## Sb2Se2Te (space group R3m), sheet, 3 layers
DFT-LDA results
remark: doubtful
VBM depth below vacuum: 5.77 eV

## Mg2CdZnO4 (space group P4mm), (110) surface, 11.0 Å film
GGA-PBEsol results
VBM depth below vacuum: 4.65 eV

## Sb2S3 (space group Pnma), sheet, 2 layers
PBE0@PBE results
VBM depth below vacuum: 6.04 eV

## O3-type sodium thiochromite(11-20) surface (space group No. 166), d_slab = 5.3 Å
r2SCAN+rVV10 results
VBM depth below vacuum: 4.12 eV

## SnCs2Br2I4(110) surface (space group No. 44), d_slab = 6.9 Å
RPBE results
VBM depth below vacuum: 5.76 eV

## B3 zinc monoxide(110) surface, d_slab = 9.8 Å
RPBE results
VBM depth below vacuum: 5.80 eV
measured: ZnO (P63mc): ionisation energy = 8 eV (approximate)

## Mg2ZnCl6, sheet
r²SCAN results
VBM depth below vacuum: 8.30 eV

## anti-Ruddlesden–Popper Ca4As2O (space group I4/mmm), (100) surface, 9.0 Å film
HSE results
VBM depth below vacuum: 3.23 eV